DFT results

Within HSE06//r2SCAN+rVV10, AlN(10-10), initially unterminated, after 4.3 N/nm² were exchanged for 3 Cl each (0.93 nm² slab cell) (remark: a rebuilt layer, which a real surface needn't reach) is found to have a shift of the vacuum level from the unmodified surface (against the potential deep in the slab) of 2.13 eV.
Within r2SCAN+rVV10, H adsorbed on clean Si(100)-p(2×2) with tilted dimers, 1.7 atoms/nm² (1.18 nm² slab cell) (remark: this method missed its lab check on level shifts) is found to have a shift of the vacuum level from the unmodified surface (against the potential deep in the slab) of -0.10 eV.